La2Bi2Ti2O3 in I4/mmm by r2SCAN → plasmonic FOM (−Re ε/Im ε) at 633 nm 0.00, 633 nm reflectivity 37 %, mean interband contribution to Im ε between 800 and 2500 nm 12.3, ⟨σ_abs⟩/V over the 700–1350 nm band for a small sphere in H₂O 5.5 μm² per μm³, ⟨σ_abs⟩/V over the 400–700 nm band for a small sphere in H₂O 11.1 μm² per μm³